* ZnB₂CSi (Pmn2₁, No. 31), under 6 GPa: GGA-PBE D(E) averaged from about 0.2 eV below to about 0.2 eV above E$_F$ 0.145 states/eV per atom
* ZrTi$_2$N$_3$ (No. 164): LAK D(E) averaged from about 0.2 eV below to about 0.2 eV above E$_F$ 0.361 states/eV per atom